Calculated properties

1. vacancy-ordered double perovskite Cs2TeCl6 (Fm-3m): HSE06 theoretical minimum direct band gap 3.52 eV